Calculated properties

formula; space group; system; experiment; method; result
Mg₂GaSn; No. 38; -; -; r2SCAN+rVV10; "density 4.39 g/cm³; energy above competing phases 77 meV/atom; cohesive energy 2.66 eV/atom; states at Fermi level 0.17 per eV per atom"
Mg3CdS4; Pmn21; temperature: 900, bands: hse06, carriers: holes, doping: 19; -; AMSET without the carriers' screening of phonons (r2SCAN's bands fitted to HSE06's, with spin-orbit coupling); "Seebeck coefficient with 10¹⁹ holes per cm³ at 900 K by AMSET 578 μV/K; peak power factor with holes at 900 K by AMSET 4.0 μW/(cm K²); peak power factor with holes at 900 K by AMSET along the best axis 4.6 μW/(cm K²); ratio of the best axis's peak power factor with holes at 900 K by AMSET to the worst axis's at that doping 1.4; peak figure of merit with holes at 900 K for an assumed lattice 0.32"
YGeTe₃; No. 148; -; -; r2SCAN+rVV10; net magnetic moment 0.00 μB/atom
ytterbium(II) bromide; No. 58; -; -; Boltzmann equation in r2SCAN; "share of the lattice thermal conductivity that is tunnelling between modes at 300 K by the Boltzmann equation in r2SCAN 8.93 %; ratio of the best direction's lattice thermal conductivity to the worst's at 300 K by the Boltzmann equation in r2SCAN 1.38; lattice thermal conductivity in its worst direction at 300 K by the Boltzmann equation in r2SCAN 0.83 W/(m K); mean width of the phonons, as a share of their frequency, at 300 K by the Boltzmann equation in r2SCAN 4.04 %; mean lattice thermal conductivity in r2SCAN at 300 K 1.01 W/(m K)"
chalcopyrite silver aluminum sulfide; -; -; density 3.94 g/cm³ (chalcopyrite); r2SCAN; "density 3.90 g/cm³; energy above competing phases -80 meV/atom; cohesive energy 4.00 eV/atom"
Cu₂Ga₂Te₃Se; No. 5; -; -; r2SCAN; "electron-phonon coupling λ with 0.1 holes per atom in r2SCAN 0.22; logarithmic mean energy of the phonons that couple with 0.1 holes per atom in r2SCAN 10.6 meV; superconducting temperature by anisotropic theory with 0.1 holes per atom in r2SCAN 0.0 K; superconducting temperature with 0.1 holes per atom in r2SCAN 0.0 K"
SrPtGe₂; No. 63; -; -; r2SCAN; "shear modulus 23 GPa; Young's modulus 62 GPa"
NpPd₃; No. 221; gap: HSE06; -; Meep, on r2SCAN; "mask's difference in best focus between two pitches 12.7 nm; contrast of the mask's dense lines 91.6 %"
Li₂Ti₄O₉; No. 165; -; -; r2SCAN; net magnetic moment 0.00 μB/atom
AcIr₂Sn₂; No. 129; -; -; r2SCAN; net magnetic moment 0.00 μB/atom
bismuth zinc oxyborate; No. 32; -; -; r2SCAN; formation energy -1.94 eV/atom
TmRu; Pm-3m; -; -; r2SCAN, with independent particles; "film's extinction coefficient k at 193 nm 2.15; film's refractive index n at 193 nm 1.38; thickness for an optical density of 3 at 193 nm 51 nm"
Fe₅Pd₇; No. 123; -; -; r2SCAN, quasi-harmonic to first order; "mean linear thermal expansion at 300 K by r2SCAN 13.69 10⁻⁶/K; mean linear thermal expansion from 300 to 1000 K by r2SCAN 14.4 10⁻⁶/K; mean Grüneisen parameter at 300 K by r2SCAN 2.52; thermal pressure coefficient at 300 K by r2SCAN 7.23 MPa/K"
LaGaTe₂; No. 166; temperature: 300, grain: 20; -; HSE06; "lattice thermal conductivity in its best direction at 300 K by the Boltzmann equation in HSE06 0.97 W/(m K); mean lattice thermal conductivity with one isotope of each element at 300 K by the Boltzmann equation in HSE06 0.87 W/(m K); share of the heat-carrying phonons' scattering that is by four-phonon collisions at 300 K by the Boltzmann equation in HSE06 25.1 %; free path beyond which half of the heat is carried at 300 K by the Boltzmann equation in HSE06 8.3 nm; lattice thermal conductivity along a at 300 K by the Boltzmann equation in HSE06 0.97 W/(m K); lattice thermal conductivity along b at 300 K by the Boltzmann equation in HSE06 0.97 W/(m K)"
Mn₂FeB₂; No. 127; (201) slab; -; r2SCAN; work function 4.64 eV
CdAl4O7; C2/c; -; -; r2SCAN; net magnetic moment 0.00 μB/atom
NaV₃O₇; No. 31; -; -; r2SCAN+U; net magnetic moment 0.00 μB/atom
hexagonal La2O2S; P-3m1; -; -; strained cells' levels (r2SCAN, without spin-orbit coupling); holes' deformation potential 3.5 eV
Sc₃CoGa₅; No. 38; -; -; r2SCAN; bulk modulus 97 GPa
BaCuSi; No. 194; -; -; rev-vdW-DF2; "density 5.09 g/cm³; energy above competing phases 43 meV/atom; states at Fermi level 0.74 per eV per atom"
Sr₃Bi₂Nb₃O₁₄; No. 2; -; -; r2SCAN; volume 15.7 Å³/atom
Tm₃InO; No. 221; -; -; phonons alone in r2SCAN, at 300 K; "mean free path of electrons at 300 K in r2SCAN, with any correction for spin-orbit coupling 4.7 nm; phonon-limited resistivity at 300 K 31.65 μΩ cm"
BYF; No. 12; (100) slab; -; r2SCAN; ionization energy 8.80 eV
Ti2Si; I4/mcm; (332) surface; -; r2SCAN; surface energy 2.40 J/m2